Simulation summary

gaseous Co(Me-amd)(HCOO), Me-amd: N,N'-dimethylacetamidinate by r²SCAN-D4//ωB97X-D3(BJ) => energy of the doublet relative to the quartet 14.7 kJ/mol